Computed values

TiNbAl (P6$_3$/mmc); DFT (r2SCAN); resistivity at 300 K: 27.8 μΩ cm
Li$_2$SrSnS$_4$ (I$\bar{4}$2m); DFT-PBEsol; magnetic moment: 0.00 μB/atom